First-principles data

Calculations on Cu2ZnGeTe3S [Cm] (at 300 K) with r²SCAN+rVV10 yield a phonon frequency below which 50% of the heat is carried for a grain size of 100 nm of 47 cm^-1 and a phonon frequency below which 90% of the heat is carried for a grain size of 100 nm of 84 cm^-1.
With r²SCAN+rVV10, we obtain for AgInTeSe [I2_12_12_1] a one-dimensional rms displacement of Ag atoms at 298 K of 0.205 Å, a one-dimensional rms displacement of In atoms at 298 K of 0.140 Å, a one-dimensional rms displacement of Te atoms at 298 K of 0.145 Å and a one-dimensional rms displacement of Se atoms at 298 K of 0.147 Å.
Calculations on CaPt(BO3)2 [R-3] (temperature: 300 K) with r²SCAN yield a cutoff frequency for 50% of the phonon heat transport of 83 cm^-1 and a cutoff frequency for 90% of the phonon heat transport of 168 cm^-1.
Calculations on BiAl2SbO8 [Cmmm] with r²SCAN yield a vib. free energy (50 K) of 78 meV per atom, a vib. free energy (100 K) of 77 meV per atom, a vib. free energy (200 K) of 71 meV per atom, a vib. free energy (298 K) of 59 meV per atom, a vib. free energy (600 K) of -13 meV per atom and a vib. free energy (1000 K) of -161 meV per atom.
Calculations on half-Heusler TmNiSb (temperature: 600 K) with r²SCAN yield a cutoff frequency for 50% of the phonon heat transport of 67 cm^-1 and a cutoff frequency for 90% of the phonon heat transport of 146 cm^-1.
Calculations on CaAl2O4 (calcium monoaluminate) [P6_3] with r²SCAN (remark: signs depend on the cell's orientation) yield a linear EO (Pockels) coefficient r33 of -0.99 pm/V, a linear EO (Pockels) coefficient r51 of -0.52 pm/V, a linear EO (Pockels) coefficient r41 of -0.37 pm/V and a linear EO (Pockels) coefficient r13 of -0.28 pm/V.
With HSE06 + spin-orbit coupling, we obtain for holes in hexagonal Ge2Sb2Te5 [P-3m1] a Seebeck coefficient (1e+18 cm⁻³ doping, 300 K) of 119 μV K⁻¹, a Seebeck coefficient (1e+19 cm⁻³ doping, 300 K) of 197 μV K⁻¹, a Seebeck coefficient (1e+20 cm⁻³ doping, 300 K) of 84 μV K⁻¹ and a Seebeck coefficient (1e+21 cm⁻³ doping, 300 K) of 8 μV K⁻¹.
With r²SCAN, we obtain for V2Fe3Ge2 [R3m] a highest infrared-active longitudinal optical mode frequency of 398 cm^-1.
With r²SCAN, we obtain for YScN2 [R-3m] a highest infrared-active longitudinal optical mode frequency of 598 cm^-1.
With r²SCAN, we obtain for SmBi2O4Cl [P4/mmm] (temperature: 300 K) a phonon frequency below which 50% of the heat is carried for a grain size of 100 nm of 71 cm^-1 and a phonon frequency below which 90% of the heat is carried for a grain size of 100 nm of 325 cm^-1.
Calculations on Y2Ti2O5Se2 [I4/mmm] with HSE06 + spin-orbit coupling yield a ni at 600 K of 2e+15 cm⁻³ and a ni at 900 K of 1.5e+17 cm⁻³.
With HSE06 + spin-orbit coupling, we obtain for holes in SrYCuSe2S [Cmcm] a Seebeck coefficient (1e+18 cm⁻³ doping, 300 K) of 481 μV K⁻¹, a Seebeck coefficient (1e+19 cm⁻³ doping, 300 K) of 292 μV K⁻¹, a Seebeck coefficient (1e+20 cm⁻³ doping, 300 K) of 138 μV K⁻¹ and a Seebeck coefficient (1e+21 cm⁻³ doping, 300 K) of 47 μV K⁻¹.
With r²SCAN, we obtain for LaY3O6 [C2] a Fröhlich coupling constant α for electrons of 2.11, a conduction-band polaron binding energy of 152 meV, a polaronic electron mass of 0.94 m_e, a Fröhlich polaron coupling constant for holes of 6.58 and an average longitudinal optical (LO) phonon energy of 70 meV.
Calculations on PtGeSe [Pca2_1] with r²SCAN yield a u_rms(Se) along a at 298 K of 0.063 Å, an rms vibrational amplitude of Se in the b direction at 298 K of 0.064 Å and an rms vibrational amplitude of selenium in the c direction at 298 K of 0.064 Å.
With HSE06 + spin-orbit coupling, we obtain for holes in CuPt-ordered InGaAs2 [R3m] a Seebeck coefficient (1e+18 cm⁻³ doping, 300 K) of 347 μV K⁻¹, a Seebeck coefficient (1e+19 cm⁻³ doping, 300 K) of 187 μV K⁻¹, a Seebeck coefficient (1e+20 cm⁻³ doping, 300 K) of 93 μV K⁻¹ and a Seebeck coefficient (1e+21 cm⁻³ doping, 300 K) of 36 μV K⁻¹.
Calculations on NaGe3P3 [Pmc2_1] (temperature: 600 K) with r²SCAN yield a median speed of heat-carrying phonons along the highest-κ direction of 2.3 km s⁻¹ and a median relaxation time of heat-carrying phonons along the highest-κ direction of 4.7 ps.
With r²SCAN+U, we obtain for MgMnAsO6 [P-31c] a one-dimensional rms displacement of Mg atoms at 0 K of 0.053 Å, a one-dimensional rms displacement of Mn atoms at 0 K of 0.036 Å, a one-dimensional rms displacement of As atoms at 0 K of 0.035 Å and a one-dimensional rms displacement of O atoms at 0 K of 0.053 Å.
Calculations on alpha-cobalt sulphate (temperature: 600 K) with r²SCAN+U yield a median heat-carrier MFP of 6.7 nm, a median phonon group velocity (heat-carrying modes) of 3.1 km s⁻¹ and a median phonon lifetime (heat-carrying modes) of 2.0 ps.
With r²SCAN, we obtain for eta-Nb4Ni2C (remark: without LO-TO splitting) a highest phonon wavenumber at q = 0 (without LO–TO splitting) of 658 cm^-1.
With r²SCAN+U, we obtain for AgNiGaF6 [P-31c] (temperature: 300 K) an intragranular κ_lat along the a axis (grain size 100 nm) of 2.3 W/(m K), an intragranular κ_lat along the b axis (grain size 100 nm) of 2.3 W/(m K) and a single-grain lattice thermal conductivity κl (c axis, 100 nm grain) of 0.93 W/(m K).
Calculations on YbMg2Sb2 [P-3m1] with r²SCAN + spin-orbit coupling (remark: The undoped crystal's own electrons and holes change the coefficient by 10 μV/K or more up to 10²¹ per cm³ at 300 K, up to 10²¹ at 600 K and up to 10²¹ at 900 K, and the second set's often at heavier doping and lower temperature too. Those values, of which some even have their sign reversed, hang on the overlap, and on giving electrons and holes the same relaxation time. r2SCAN can close a real gap. HSE06 gives these bands a gap of 0.65 eV; The holes are so heavy that they may hop rather than move in bands, which the calculation assumes) yield an intrinsic thermopower at 300 K with a scattering rate proportional to the density of states of -67 μV K⁻¹, an intrinsic thermopower at 600 K with a scattering rate proportional to the density of states of -52 μV K⁻¹ and an intrinsic thermopower at 900 K with a scattering rate proportional to the density of states of -54 μV K⁻¹.
With r²SCAN, we obtain for pseudowollastonite-type barium metagermanate [C2/c] a Fröhlich coupling constant α for electrons of 2.75, a conduction-band polaron binding energy of 129 meV, a polaronic electron mass of 0.81 m_e, a Fröhlich polaron coupling constant for holes of 13.8 and an average longitudinal optical (LO) phonon energy of 45 meV.
With r²SCAN + spin-orbit coupling, we obtain for electrons in the conduction band of Tl2PdSe2 [Pbam] (remark: The undoped crystal's own electrons and holes change the coefficient by 10 μV/K or more up to 10²⁰ per cm³ at 300 K, up to 10²¹ at 600 K and up to 10²¹ at 900 K, and the second set's often at heavier doping and lower temperature too. Those values hang on the overlap, and on giving electrons and holes the same relaxation time. r2SCAN can close a real gap. HSE06 gives these bands a gap of 0.11 eV) a Seebeck coefficient (1e+18 cm⁻³ doping, 600 K) of -61 μV K⁻¹, a Seebeck coefficient (1e+19 cm⁻³ doping, 600 K) of -63 μV K⁻¹, a Seebeck coefficient (1e+20 cm⁻³ doping, 600 K) of -82 μV K⁻¹ and a Seebeck coefficient (1e+21 cm⁻³ doping, 600 K) of -91 μV K⁻¹.
Calculations on Ba3Y(BO3)3 [R-3] (temperature: 300 K) with r²SCAN yield a median heat-carrier MFP of 21 nm, a median phonon group velocity (heat-carrying modes) of 2.5 km s⁻¹ and a median phonon lifetime (heat-carrying modes) of 8.2 ps.